First-principles data

1. Ti2N2O (space group Cc), C_N (site 1 of 2), x_C = 8.33%: DFT (PBEsol) computed gap between filled and empty levels 0.238 eV
2. MgAl (10-10) (space group R-3m), film thickness 3.5 Å: DFT-LDA (remark: doubtful: it includes the strain energy of another functional's geometry) surface energy 1.02 J/m²